Calculated properties

alpha-arsenic triselenide, substitutional iridium on the arsenic site, on the 4e site with 3 Se neighbours at a mean 2.43 Å, with the pure elements as reservoirs; HSE06 (remark: a lower state may be missing; a hybrid suits this metal reservoir poorly; not checked against measurements); defect formation energy ΔH_D,q (q = -3, E_F = E_V) 5.77 eV
tungsten trioxide (#14), substitutional iridium on the tungsten site, with the pure elements as reservoirs; HSE06 (remark: a hybrid suits this metal reservoir poorly; not checked against measurements); defect formation energy ΔH_D,q (q = -1, E_F = E_V) 9.21 eV; defect formation energy ΔH_D,q (q = -3, E_F = E_V) 13.67 eV
Ga3AlP4 (#215), substitutional tin on the aluminum site, an ordered alloy, in the growth that favours it most, with chemical potentials relative to the elements of 0 eV for Sn and -1.39 eV for Al; r²SCAN with HSE06 band edges + a hydrogenic model with r²SCAN's band mass (remark: not checked against measurements); defect formation energy ΔH_D,q (q = 0, E_F = E_V) 1.41 eV
ferroelectric lithium tantalate, substitutional lead on the tantalum site, in the growth that favours it most, with chemical potentials relative to the elements of -1.54 eV for Pb and -8.51 eV for Ta; r²SCAN with HSE06 band edges (remark: not checked against measurements); defect formation energy ΔH_D,q (q = +3, E_F = E_V) -0.32 eV; defect formation energy ΔH_D,q (q = +1, E_F = E_V) 1.98 eV; defect formation energy ΔH_D,q (q = -1, E_F = E_V) 4.18 eV; defect formation energy ΔH_D,q (q = -2, E_F = E_V) 8.21 eV; defect formation energy ΔH_D,q (q = -3, E_F = E_V) 11.74 eV; formation energy ΔE_f with the Fermi level at the center of the bandgap 1.46 eV
Al4Sb3As (#215), substitutional germanium on the aluminum site, an ordered alloy, in the growth that favours it most, with chemical potentials relative to the elements of 0 eV for Ge and -0.48 eV for Al; r²SCAN+rVV10 with HSE06 band edges (remark: not checked against measurements); defect formation energy ΔH_D,q (q = +1, E_F = E_V) -0.08 eV; defect formation energy ΔH_D,q (q = -1, E_F = E_V) 2.55 eV; formation energy ΔE_f with the Fermi level at the center of the bandgap 0.63 eV
BN (F-43m), interstitial Si, in the growth that favours it most, with chemical potentials relative to the elements of 0 eV for Si; r²SCAN with HSE06 band edges (remark: a lower state may be missing; the guest may have taken a host atom's site; not converged with the cell's size; not checked against measurements); defect formation energy ΔH_D,q (q = -1, E_F = E_V) 18.86 eV
tetragonal lead titanate (#99), substitutional calcium on the titanium site, in the growth that favours it most, with chemical potentials relative to the elements of -5.89 eV for Ca and -8.05 eV for Ti; r²SCAN with HSE06 band edges (remark: not converged with the cell's size; not checked against measurements); defect formation energy ΔH_D,q (q = 0, E_F = E_V) 2.82 eV; defect formation energy ΔH_D,q (q = -2, E_F = E_V) 3.43 eV; formation energy ΔE_f with the Fermi level at the center of the bandgap 0.38 eV
zinc-blende GeSi (F-43m), Ca on Ge's site, in the growth that favours it most, with chemical potentials relative to the elements of -1.65 eV for Ca and 0 eV for Ge; r²SCAN with HSE06 band edges (remark: not converged with the cell's size; not checked against measurements); defect formation energy ΔH_D,q (q = +2, E_F = E_V) 4.52 eV; defect formation energy ΔH_D,q (q = +1, E_F = E_V) 4.42 eV
Al2SbAs (P-4m2), Mg on Al's site, an ordered alloy, in the growth that favours it most, with chemical potentials relative to the elements of -0.82 eV for Mg and -0.48 eV for Al; r²SCAN+rVV10 with HSE06 band edges (remark: not checked against measurements); defect formation energy ΔH_D,q (q = -1, E_F = E_V) 1.24 eV; formation energy ΔE_f with the Fermi level at the center of the bandgap 0.57 eV
GaAl3P4 (#215), substitutional calcium on the gallium site, an ordered alloy, in the growth that favours it most, with chemical potentials relative to the elements of -2.4 eV for Ca and -0.81 eV for Ga; r²SCAN with HSE06 band edges (remark: not converged with the cell's size; the defect may not keep this charge in a larger cell; not checked against measurements); defect formation energy ΔH_D,q (q = +2, E_F = E_V) 3.46 eV; defect formation energy ΔH_D,q (q = +1, E_F = E_V) 3.30 eV
stibnite antimony trisulfide, cobalt in an interstitial position, in the growth that favours it most, with chemical potentials relative to the elements of -0.69 eV for Co; r²SCAN+rVV10 with HSE06 band edges (remark: a lower state may be missing; not checked against measurements); defect formation energy ΔH_D,q (q = +3, E_F = E_V) -0.82 eV; defect formation energy ΔH_D,q (q = +2, E_F = E_V) -0.76 eV; defect formation energy ΔH_D,q (q = +1, E_F = E_V) 0.13 eV; defect formation energy ΔH_D,q (q = 0, E_F = E_V) 1.47 eV; defect formation energy ΔH_D,q (q = -1, E_F = E_V) 2.82 eV; defect formation energy ΔH_D,q (q = -2, E_F = E_V) 4.24 eV
In4AsP3 (#215), manganese in an interstitial position, an ordered alloy, in the growth that favours it most, with chemical potentials relative to the elements of -0.64 eV for Mn; r²SCAN+rVV10 with HSE06 band edges (remark: a lower state may be missing; not checked against measurements); defect formation energy ΔH_D,q (q = +2, E_F = E_V) -0.09 eV; formation energy ΔE_f with the Fermi level at the center of the bandgap 1.06 eV